{"compound": "polar orthorhombic (Pca21) Hf0.5Zr0.5O2 with Sr on 3.12% of the cation sites and compensating vacancies on 1.56% of the O sites", "system": "(001) film at +3% biaxial strain, one quasi-random Zr16Hf15SrO63 cell", "method": "r²SCAN+rVV10", "mean net Bader charge of Sr [e]": 1.60, "mean net Bader charge of Hf [e]": 2.73, "mean net Bader charge of Zr [e]": 2.69, "mean net Bader charge of O [e]": -1.36}
{"compound": "the reaction Ti(CH3CH(CH3)O)4(NH)* → Ti(CH3CH(CH3)O)4* + NH* on N/Ti-terminated TiN(100)", "method": "optB88-vdW//rev-vdW-DF2", "remark": "the same calculation in rev-vdW-DF2 missed its lab check; the barrier may be too low, as DFT didn't follow the whole path", "forward barrier Ea,fwd, referenced to the adsorbed reactant [eV]": 1.67}
{"compound": "the aqueous cleavage of the Si-N bond of Si(OH)2-NH in the ring Si(OH)2NH(SiH2NH)2 (a cluster model of silicon nitride) by OH⁻", "system": "3 further explicit waters, etchant at 1 mol/L, associative path", "method": "ωB97M-V/C-PCM//B3LYP-D4", "remark": "this method missed its lab check; the change with temperature is unreliable; ωB97M-V's Si-N barriers are far below those from measured etch rates", "log₁₀(k_TST/s⁻¹) per bond (80 °C, [etchant] = 1 M)": 3.7}
{"compound": "orthorhombic Pca2_1 ZrO2 with Al and Y on 3.12% and 3.12% of the cation sites and compensating V_O on 1.56% of the O sites", "system": "fully relaxed, single Zr30AlYO63 SQS", "method": "DFT-PBEsol", "remark": "not checked against measurements", "direction-averaged optical permittivity": 5.38}
{"compound": "amorphous SiO2 after drying, with exposed, strained Si and a free OH coverage of 1.4 per nm²", "system": "reaction [C4H9S]* + Hf(NMe2)4 → NMe2* + [C4H9S]Hf(NMe2)3 (Hf(NMe2)4 = tetrakis(dimethylamido)hafnium) at a full inhibitor layer of butanethiol (bound by BuSH → C4H9S* + H*; 0.7 per nm²), 1.45 nm² of surface per supercell", "method": "r²SCAN+rVV10", "remark": "not checked against measurements; one patch of a glass that a learned potential made; the separated products may be too high; the slab has a lower form", "energy of the separated products relative to the separated reactants [eV]": -0.27}
{"compound": "diamond-cubic Ge", "space_group": "Fd-3m", "system": "point defect Ga_{Ge}", "method": "DD-RSH-CAM", "nearest-neighbour Ga–Ge distance, charge state -1 [Å]": 2.43, "Ga off-site displacement, q = -1 [Å]": 0.02}
{"compound": "clean (0001) surface of ruthenium", "system": "reaction HfCl4 → HfCl3* + Cl* at a full inhibitor layer of C6H6 (bound by C6H6 → C6H6*; 2.5 per nm²), 1.57 nm² supercell, gas pressure 10 Pa", "method": "transition-state theory on rev-vdW-DF2//r²SCAN+rVV10", "remark": "not checked against measurements; the inhibitors move aside, over an unknown barrier; with estimated vibrations", "Arrhenius activation energy Ea with the adsorbed state as initial state, T = 250 °C [eV]": 0.84, "log10[k(250 °C)/s⁻¹] for the adsorbed precursor state reacting": 3.9, "decadic logarithm of the reverse reaction rate constant, k in s⁻¹, at 250 °C": 8.2, "log10(forward TOF / s⁻¹) at 250 °C, without the back reaction": -5.4}
{"compound": "gaseous Rh(acac)2", "system": "name: bis(acetylacetonato)rhodium", "method": "PBE0-D3(BJ)//ωB97X-D3(BJ)", "remark": "not checked against measurements", "vertical ionization potential [eV]": 7.38, "EA_vert [eV]": 1.36, "adiabatic electron affinity [eV]": 1.41, "anion VDE [eV]": 1.45}
{"compound": "gaseous IrI3⁺", "system": "cation of: iridium triiodide", "method": "ωB97M-V//ωB97X-D3(BJ)", "remark": "a ground state's spin is unsure", "spin degeneracy of the electronic ground state": 4}
{"compound": "solid Ga(C10H18NO2)2Cl (C10H18NO2 has SMILES CCOCCCN=C(C)C=C(C)[O-])", "system": "molecular crystal in the P21/c structure, primitive cell of 4 formula units", "method": "rev-vdW-DF2", "D_calc [g/cm3]": 1.376, "unique-axis cell parameter [Å]": 13.965}
{"compound": "OH-terminated amorphous Al2O3 (7.2 OH nm⁻²)", "system": "reaction MoF6 → MoF5* + F* at a full inhibitor layer of acetic acid (bound by AcOH + OH* → C2H3O2* + H2O; 5.4 per nm²), less one molecule per cell,, 1.11 nm² supercell, gas pressure 10 Pa", "method": "transition-state theory on rev-vdW-DF2//r²SCAN+rVV10", "remark": "not checked against measurements; one patch of a glass that a learned potential made; the reference layer relaxed to a lower form; the slab has a lower form; with estimated vibrations", "log10[k(400 °C)/s⁻¹] for the adsorbed precursor state reacting": -2.0}
{"compound": "fluorinated monoclinic HfO2(-111), with 18.3 F per nm²", "system": "one impact of a neutral 5 eV F atom, incident along the normal, on a line that passes 1.14 Å from F 1.0 Å above the top and 1.30 Å from Hf 0.5 Å below the top, slab at 0 K, depths below the host's highest atom, negative above it", "method": "r²SCAN molecular dynamics", "remark": "one trajectory, not a mean", "depth coordinate of the projectile at time 58.3 fs [Å]": -0.61, "depth coordinate of the projectile at time 100.3 fs [Å]": -0.82, "depth coordinate of the projectile at time 139.3 fs [Å]": -0.61, "depth coordinate of the projectile at time 169.3 fs [Å]": -1.13, "depth coordinate of the projectile at time 211.3 fs [Å]": -1.25}
{"compound": "bare Mo(110)", "system": "reaction MoOF4 → MoOF3* + F* at a full inhibitor layer of (dimethylamino)trimethylsilane (bound by SiMe3(NMe2) → SiC5H14N* + ½ H2; 2.0 per nm²), 1.54 nm² cell", "method": "r²SCAN+rVV10", "remark": "the inhibitors move aside, over an unknown barrier", "Bader charge on the reacting F atom in the transition state [e]": -0.76}
{"compound": "the reaction CH2C(O)CH2O* → CH2C(O)CHO* + H* on Cu(111)", "method": "harmonic transition-state theory on r²SCAN+rVV10//rev-vdW-DF2", "remark": "the same calculation in rev-vdW-DF2 missed its lab check on barriers", "log10(kf/s⁻¹) at 200 °C": 3.7, "log10(kf/s⁻¹) at 300 °C": 5.4, "log10(kf/s⁻¹) at 400 °C": 6.6, "log10 of the reverse rate constant in s⁻¹ at 300 °C, per site at unit coverages": 7.9}
{"compound": "wurtzite GaN", "system": "(H_{i}–Al_{Ga}) defect complex, charge -1, Cs symmetry, local vibrational mode: the 2nd highest of 6", "method": "DFT-r2SCAN", "ν_harm [cm⁻¹]": 1486, "harmonic wavenumber with deuterium substituted for the hydrogen atom of the defect [cm⁻¹]": 1075}
{"compound": "amorphous In-Ga-Zn-O (In:Ga:Zn = 10:1:1)", "system": "Ga atom (bonded to 4 O; to 5 O without the defect; 2.26 Å from the defect) at an O vacancy (charge +2; the missing O was bonded to 2 In and 1 Ga; nearest metals In at 2.0 Å, In at 2.2 Å, Ga at 2.3 Å, In at 3.6 Å and Zn at 3.8 Å)", "method": "DFT-r2SCAN", "remark": "not checked against measurements; a learned potential made the glass; includes a lasting rearrangement of the glass; without the cell's charged background, about 0.2 eV higher per unit of positive charge; with the core hole its sign may differ", "Ga 1s BE shift (initial state only) vs. mean Ga BE of the defect-free film [eV]": 0.07, "Ga 1s binding energy shift in the initial-state approximation, relative to the same atom without the defect [eV]": 0.20}